When the etch step (*Ge)2(*GeH)Ge(SH) + HCl(g) → (*Ge)2GeCl(SH) + *GeH2 (HCl breaking the Ge-Ge dimer bond) on Ge(100)-(2×1), with one SH and one H on each dimer, and every SH on the same side of the row (at a site where one Ge atom starts bonded to S at 2.26, Ge at 2.45, Ge at 2.46, Ge at 2.50 Å, 1.28 nm² cell) is calculated with ωB97M-V//r²SCAN+rVV10 (remark: not checked against measurements), the adsorption energy of the reactant in the initial state, negative when bound is -0.23 eV and the reaction energy referenced to the separated reactants is -0.55 eV.
We ran r²SCAN+rVV10 on the reaction O-Zr(C5H5)(NMe2)2* + H2 → O-ZrH(C5H5)(NMe2)* + HNMe2 (co-reactant's ligand exchange; following O-H* + ZrCp(NMe2)3 → O-Zr(C5H5)(NMe2)2* + HNMe2; the grafted Zr is bonded to one O of the surface) on α-cristobalite SiO2(101) with 4.9 single silanols per nm² (1.63 nm² cell) (remark: not checked against measurements) and found that its pre-reaction adsorption energy (negative = energetically favorable) is -0.10 eV and its ΔE<sub>rxn</sub> (separated reactants → separated products, best site found) is 1.01 eV.
We ran ωB97M-V//r²SCAN+rVV10 on the reaction N-H* + HfCl4 → N-HfCl3* + HCl (first ligand exchange) on β-Si<sub>3</sub>N<sub>4</sub>(0001) bearing 6.0 NH<sub>2</sub> groups and 6.0 NH groups per nm² (cell cross-section 1.50 nm² parallel to the surface) (remark: not checked against measurements) and found that its ΔE<sub>ads</sub> before reaction (negative if bound) is -1.43 eV.
When the etch step (*Si)2(*SiCl)SiCl + H(g) → (*Si)(*SiCl)SiHCl + *Si• (H• breaking the Si-Si back bond) on Si(100)(2×1)-Cl, one Cl atop each dimer atom (simulation cell with a 1.18 nm² cross-section parallel to the surface) is calculated with RPBE//r²SCAN+rVV10 (remark: not checked against measurements), the adsorption energy of the reactant in the initial state, negative when bound is 0.07 eV and the reaction energy referenced to the separated reactants is -0.60 eV.
When the reaction Cr(CO)6 → Cr(CO)5* + CO (neutral ligand's displacement) on hydroxylated α-Al<sub>2</sub>O<sub>3</sub> substrate, (0001) face, bridging OH site density 15.3 nm⁻² (cell cross-section 1.37 nm² parallel to the surface) is calculated with ωB97M-V//r²SCAN+rVV10 (remark: not checked against measurements), the ΔE<sub>ads</sub> before reaction (negative if bound) is -0.47 eV, the ΔE<sub>rxn</sub> from the separated reactants to the separated products is 0.42 eV, the pre-desorption reaction energy, from separated reactants to adsorbed products is 0.18 eV and the energy required to desorb the gaseous product is 0.24 eV.